Calculated properties

With r²SCAN+rVV10 with HSE06 band edges, we obtain for the hexagonal Zn(0001)/delafossite CuCrO2(11-20) interface (remark: this method failed a lab check: a barrier's change between two metals on one substrate) a Schottky barrier to the conduction band of 1.77 eV and a Schottky barrier to the valence band of 1.49 eV.
With r²SCAN+rVV10 with HSE06 band edges, we obtain for the Ti(10-11)/monolayer MoSSe (S side down) contact (remark: the sheet didn't stay whole; this method failed a lab check: a barrier's change between two contacts, against spectra) a Schottky barrier to the conduction band of 0.937 eV and a Schottky barrier to the valence band of 1.01 eV.
Calculations on InGaP2(110) covered by HfSi with r²SCAN with HSE06 band edges (remark: this method failed a lab check: a barrier's change between two contacts on one III–V crystal; this method failed a lab check: a barrier's change between two nitrides or other such compounds on Si or Ge) yield a Schottky barrier to the conduction band of 0.50 eV and a Schottky barrier to the valence band of 1.23 eV.
Calculations on the tetragonal CoSn2(100)/cubic Rb2TeCl6(111) interface with r²SCAN+rVV10 with HSE06 band edges (remark: this method failed a lab check: a barrier's change between two metals on one substrate) yield a Schottky barrier to the conduction band of 0.73 eV and a Schottky barrier to the valence band of 2.34 eV.
With r²SCAN with HSE06 band edges, we obtain for 6H-SiC(000-1) covered by NiSb2 (remark: this method failed its lab check) a Schottky barrier to the conduction band of 1.02 eV and a Schottky barrier to the valence band of 1.89 eV.
Calculations on the polar orthorhombic hafnia-type ZrO2(110)–NiAl(110) interface with r²SCAN+rVV10 with HSE06 band edges yield a Schottky barrier to the conduction band of 1.73 eV.
With r²SCAN+rVV10 with HSE06 band edges, we obtain for the orthorhombic NiSi(011)/cubic Na2S(111) interface (remark: this method failed a lab check: a barrier's change between two metals on one substrate) a Schottky barrier to the conduction band of 1.11 eV and a Schottky barrier to the valence band of 2.48 eV.
With r²SCAN+rVV10 with HSE06 band edges, we obtain for monolayer MoTe2 on Ag(110) (remark: this method failed a lab check: a barrier's change between two contacts, against spectra) a Schottky barrier to the conduction band of 0.404 eV and a Schottky barrier to the valence band of 0.972 eV.
Calculations on the rhombohedral Ti5Al2C3(0001)/hexagonal MoS2(0001) interface with r²SCAN+rVV10 with HSE06 band edges (remark: this method failed a lab check: a barrier's change between two metals on one substrate) yield a Schottky barrier to the conduction band of 0.52 eV and a Schottky barrier to the valence band of 0.93 eV.
Calculations on S in place of Si at the interface of Al(001) on Si(001) (1.69×10¹⁴ per cm²) with hybrid DFT (HSE06) (remark: a lone dopant may differ; an idealized interface; the same calculation in r2SCAN failed its lab check) yield an electron Schottky barrier height of 0.39 eV and a hole barrier height of 0.76 eV.
Calculations on O-terminated diamond(110) covered by Rh with r²SCAN with HSE06 band edges (remark: this method failed its lab check) yield a Schottky barrier to the conduction band of 3.62 eV and a Schottky barrier to the valence band of 1.68 eV.
With r²SCAN with HSE06 band edges, we obtain for Ni2In on 3C-SiC(001) (remark: this method failed its lab check) a Schottky barrier to the conduction band of 0.81 eV and a Schottky barrier to the valence band of 1.41 eV.
With r²SCAN with hybrid band edges, we obtain for a-Nb0.6Ta0.4O2.5/4H-SiC (remark: a learned potential made the glass; this method failed a lab check: barrier for electrons) a conduction-edge offset (Nb0.6Ta0.4O2.5 relative to 4H-SiC) of -0.304 eV.
With r²SCAN with HSE06 band edges, we obtain for ReSi on AlGaAs2(001) (remark: this method failed its lab check) a Schottky barrier to the conduction band of 1.10 eV and a Schottky barrier to the valence band of 0.64 eV.
With r²SCAN+rVV10 with HSE06 band edges, we obtain for the Ni(111)/monolayer WS2 contact (remark: this method failed a lab check: a barrier's change between two contacts, against spectra) a Schottky barrier to the conduction band of 0.819 eV and a Schottky barrier to the valence band of 1.247 eV.
Calculations on H-terminated diamond(110) covered by YCu2 with r²SCAN with HSE06 band edges (remark: this method failed its lab check) yield a Schottky barrier to the conduction band of 3.72 eV and a Schottky barrier to the valence band of 1.57 eV.
With r²SCAN with HSE06 band edges, we obtain for diamond(100) covered by Fe3Si (remark: this method failed its lab check) a Schottky barrier to the conduction band of 4.16 eV and a Schottky barrier to the valence band of 1.14 eV.
With r²SCAN with HSE06 band edges, we obtain for AlGaSb2(001) covered by Ni (remark: this method failed a lab check: a barrier's change between two contacts on one III–V crystal; this method failed a lab check: a barrier's change between two nitrides or other such compounds on Si or Ge) a Schottky barrier to the conduction band of 0.51 eV and a Schottky barrier to the valence band of 0.33 eV.
Calculations on Pnma TiB(001) on Pm-3m SrTiO3(100) with r²SCAN+rVV10 with HSE06 band edges (remark: this method failed a lab check: a barrier's change between two metals on one substrate) yield a Schottky barrier to the conduction band of 0.27 eV and a Schottky barrier to the valence band of 3.06 eV.
With r²SCAN+rVV10 with HSE06 band edges, we obtain for Fm-3m Al(100) on Pc Ag2ZnSiO4(010) (remark: this method failed a lab check: a barrier's change between two metals on one substrate) a Schottky barrier to the conduction band of 0.05 eV and a Schottky barrier to the valence band of 2.12 eV.
Calculations on Si(100) covered by TiSi2, with Zr segregation with r²SCAN with HSE06 band edges (remark: this method failed its lab check) yield a Schottky barrier to the conduction band of 0.43 eV and a Schottky barrier to the valence band of 0.69 eV.
With r²SCAN with HSE06 band edges, we obtain for SiGe(110) covered by La3Sn7 (remark: this method failed its lab check) a Schottky barrier to the conduction band of 0.85 eV and a Schottky barrier to the valence band of 0.18 eV.
Calculations on the Sb(0001)/monolayer InSe contact with r²SCAN+rVV10 with HSE06 band edges (remark: this method failed a lab check: a barrier's change between two contacts, against spectra) yield a Schottky barrier to the conduction band of 0.469 eV and a Schottky barrier to the valence band of 1.943 eV.
Calculations on BP(001) covered by Dy with r²SCAN with HSE06 band edges (remark: this method failed a lab check: a barrier's change between two contacts on one III–V crystal; this method failed a lab check: a barrier's change between two nitrides or other such compounds on Si or Ge; 4f levels left out) yield a Schottky barrier to the conduction band of 0.55 eV and a Schottky barrier to the valence band of 1.40 eV.
Calculations on amorphous Ca0.6Hf0.4O1.4 on InAs with r²SCAN with hybrid band edges (remark: a learned potential made the glass; this method failed its lab check) yield a conduction-edge offset (Ca0.6Hf0.4O1.4 relative to InAs) of 3.398 eV and a valence-edge offset (barrier for holes) of 2.322 eV.
With r²SCAN with HSE06 band edges, we obtain for Ti2AlN on In2AsP(001) (remark: this method failed a lab check: a barrier's change between two contacts on one III–V crystal; this method failed a lab check: a barrier's change between two nitrides or other such compounds on Si or Ge) a Schottky barrier to the conduction band of -0.11 eV and a Schottky barrier to the valence band of 0.86 eV.
With r²SCAN+rVV10 with HSE06 band edges, we obtain for Pm-3m LuPd(100) on P42/mnm GeO2(100) (remark: this method failed a lab check: a barrier's change between two metals on one substrate) a Schottky barrier to the conduction band of -0.31 eV and a Schottky barrier to the valence band of 4.06 eV.
With r²SCAN with HSE06 band edges, we obtain for TaN on F-terminated diamond(111) (remark: this method failed its lab check) a Schottky barrier to the conduction band of 0.38 eV and a Schottky barrier to the valence band of 4.91 eV.
Calculations on the ZrSiSe/monolayer WSSe (S side down) contact with r²SCAN+rVV10 with HSE06 band edges (remark: this method failed a lab check: a barrier's change between two contacts, against spectra) yield a Schottky barrier to the conduction band of 0.942 eV and a Schottky barrier to the valence band of 0.988 eV.
Calculations on the bcc Na(110)/M'-GdTaO4(001) interface with r²SCAN+rVV10 with HSE06 band edges (remark: this method failed a lab check: a barrier's change between two metals on one substrate; 4f levels left out) yield a Schottky barrier to the conduction band of 0.40 eV and a Schottky barrier to the valence band of 5.20 eV.
With r²SCAN with HSE06 band edges, we obtain for SiGe(110) covered by ZrCu5 (remark: this method failed its lab check) a Schottky barrier to the conduction band of 0.66 eV and a Schottky barrier to the valence band of 0.37 eV.
With r²SCAN with HSE06 band edges, we obtain for GaN(0001) covered by ErAu (remark: this method failed its lab check; 4f levels left out) a Schottky barrier to the conduction band of 1.14 eV and a Schottky barrier to the valence band of 2.02 eV.